First-principles data

According to PET-OMat-S+D3(BJ) (machine-learned potential), Al₄SiO₈ in C2/m, monoclinic ((001)-plane biaxial strain: -3.6%, cell clamped out of plane) has an energy relative to the unstrained cell of 35.31 meV/atom and a mean in-plane stress, positive in tension of -16.38 GPa.
At the r²SCAN+D3(BJ) level, C₇H₉NO₂S in P1, triclinic ((100) plane strained biaxially by +0.75%) (remark: doubtful) shows a hole mass (harmonic mean over directions) of 4.631 m_e.
At the LDA (VWN) level, ScRhPtSn in I4̄m2, tetragonal shows a mean Fermi velocity of 2.709 10⁵ m/s.
According to PET-OMat-S+D3(BJ) (machine-learned potential), Ca4MgTe5 in R-3m (at 6 GPa) has a volume of 26.8 Å³ per atom.